Calculated properties

formula, symmetry, method, remark, result
Pd3BrCl5, P-1, hybrid DFT (HSE06), -, theoretical least direct gap 2.07 eV
Na3OCl, Pm-3m, hybrid DFT (HSE06), -, theoretical least direct gap 3.54 eV; density 2.22 g/cm³; energy above competing phases -4 meV/atom
Ba3Ho2O6, Cmcm, hybrid DFT (HSE06), 4f levels left out, theoretical least direct gap 4.00 eV
TaSiI3Cl5, Pm, hybrid DFT (HSE06), -, theoretical least direct gap 2.29 eV
rhombohedral germanium telluride, -, DFT (r2SCAN), -, theoretical least direct gap 0.86 eV
Li2MgCl4, I-42m, HSEsol, -, theoretical least direct gap 6.89 eV; density 1.81 g/cm³; energy above competing phases 61 meV/atom
ScSiSe3, R-3, hybrid DFT (HSE06), -, theoretical least direct gap 2.15 eV
RbAl(SeO4)2, C2/m, hybrid DFT (HSE06), -, theoretical least direct gap 5.88 eV